According to rVV10+U, a slab cut parallel to the (001) plane of cobalt(II) oxide (about 12 Å thick) (remark: not the ground state) has a density of states within about 0.2 eV of the Fermi level of 0.445 states/eV per atom, a spin polarisation near the Fermi level of -95.31 % and a largest spin moment on one atom of 2.751 μB.

At the DFT (PBE) level, the neutral point defect V_{Sc} in ScAl2As3 (P-6m2, #187) (24-atom cell) shows a density of states within about 0.4 eV of the Fermi level of 0.360 states/eV per atom.

At the DFT (PBE) level, Ba7Ga4As9 (Pmmn, #59) (remark: doubtful: it includes the strain energy of another functional's geometry) shows a formation energy of -0.88 eV/atom.

At the HSE06@PBE level, silica (Cc, #9) shows a calculated band gap of 7.56 eV. Measurements on SiO2 (quartz, P3121) find a band gap of 9.0 eV (approximate).

At the PET-OMAD-S (machine-learned potential) level, the (11-20) surface plane of hcp aluminum (15.8 Å film) shows a surface energy of 1.09 J/m2. Measurements on Al (Fm-3m) find a mean surface energy of 1.12 J/m².

According to HSE06 hybrid DFT, the (11-20) surface plane of Al2NP (P3m1, #156) (10.5 Å film) has a calculated smallest direct gap of 1.806 eV.

At the DFT (PBE) level, Ti3SnO8 (C222, #21) shows a bulk modulus of 171 GPa.

At the PBEsol+D3 level, Li2Al2SiGe3O12 (P1, #1) (remark: doubtful: it includes the strain energy of another functional's geometry) shows a formation energy of -2.34 eV/atom.

According to DFT (PBEsol), the neutral point defect V_{Cd} (site 1 of 3) in Cd3Zn2S3Se2 (Cm, #8) (30-atom cell) (remark: doubtful: the moment doesn't fit the electron count, so bands are partly filled on this k-mesh) has a net spin moment of the cell of 0.636 μB and a largest spin moment on one atom of 0.080 μB.

According to vdW-DF, the point defect Ag_{Cu} in Cu3Au-type Cu3Pt (1 in 24) has a density of states within about 0.4 eV of the Fermi level of 0.362 states/eV per atom.

At the WC level, the point defect F_{O} (next to 1 Ti and 1 W) in TiWO5 (Pmn21, #31) (10% F) shows a density of states within about 0.4 eV of the Fermi level of 0.228 states/eV per atom.

At the r2SCAN meta-GGA level, a neutral Si vacancy (site 1 of 2) in Ge2Si3O10 (C2) (30-atom cell) shows a calculated widest gap near the Fermi level of 3.730 eV and a calculated gap between filled and empty levels of 3.730 eV.

At the DFT (PBE) level, the neutral point defect V_{Si} in reidite (zirconium silicate) (24-atom cell) (remark: doubtful) shows a largest spin moment on one atom of 0.429 μB.

According to DFT (PBEsol), the point defect Ga_{Si} (site 2 of 2) in MoSiC2 (P3m1, #156) (1 in 8) has a density of states within about 0.4 eV of the Fermi level of 0.400 states/eV per atom.

According to PBE0@PBE, the (100) surface plane of theta-alumina (11.6 Å film) has a calculated band gap of 6.83 eV. Measurements on bulk Al2O3 (θ, C2/m) find a band gap of 7.4 eV.

According to PET-OMat-S (machine-learned potential), SnGe2Si9 (Cm, #8) has a longitudinal speed of sound in a polycrystal of 6.666 km/s, a transverse speed of sound in a polycrystal of 3.974 km/s and an elastic Debye temperature of 467.4 K.

At the r2SCAN meta-GGA level, a neutral W-on-Ta antisite in TaWO4 (Cmmm) (24-atom cell) shows a mean outward shift of the defect site's first shell of neighbours of 0.017 Å and a largest shift of a host atom of 0.146 Å.

At the PBE0@PBE level, the (110) surface plane of chalcopyrite zinc germanium phosphide (I-42d, #122) (3.8 Å film) shows a calculated band gap of 2.73 eV. In experiments on bulk ZnGeP2 (I-42d), the band gap is 2.2 eV.

At the DFT (PBEsol) level, the (11-20) surface plane of Ga3As2Sb (P3m1, #156) (6.2 Å film) shows an ionization potential of 4.88 eV.

At the DFT (PBEsol) level, the neutral point defect V_{O} (4-fold site) in LiGaSiO4 (C2/m, #12) (28-atom cell, from the pure elements) shows a formation energy of 5.22 eV.

According to DFT (PBEsol), the (001) surface plane of germanium antimonide (Fm-3m, #225) (11.4 Å film) has a work function of 4.63 eV.

According to rev-vdW-DF2, the point defect Bi_{Te} in WHfSe2Te2 (P-6m2, #187) (1 in 8) (remark: doubtful: the cells may differ in a second way, such as a distortion that only some of them made, so their differences needn't come from the stated change) has a density of states within about 0.4 eV of the Fermi level of 0.449 states/eV per atom.

At the HSE06@PBE level, cubic strontium fluoride (Fm-3m, #225) shows a calculated widest gap near the Fermi level of 9.165 eV and a calculated gap between filled and empty levels of 9.165 eV.

According to PET-OMat-S+D3(BJ) (machine-learned potential), Mg2Hg2SeS3 (Fmm2, #42) has a shear modulus (Hill average) of 14.68 GPa, a Young's modulus (Hill average) of 40.43 GPa, a highest zone-centre vibration of the computed cell of 354.9 cm⁻¹, an energy of mixing from MgHgS2 and MgHgSe2 in the P-4m2 structure of 2.683 meV/atom, a Poisson's ratio (Hill average) of 0.377 and a longitudinal speed of sound in a polycrystal of 3.775 km/s.